Computed values

SevenNet-l3i5 (machine-learned potential) predicts that IrMgNiZr (space group F4̄3m) has a formation energy of -0.58 eV/atom.